DFT results

Task: estimate the rev-vdW-DF2 result for the reaction Ti(N(CH3)2)(NH)* → Ti(N(CH3)2)N* + H* on N/Ti-terminated TiN(100) (remark: the barrier may be too low, as DFT didn't follow the whole path).
Answer: N-H bond length in the transition state (breaking bond) 1.46 Å, imaginary frequency of the transition state (magnitude, rigid slab) 1208 1/cm, net QTAIM charge on the adsorbate in the transition state -0.53 e and ΔE_ZPE‡ for the forward reaction -0.11 eV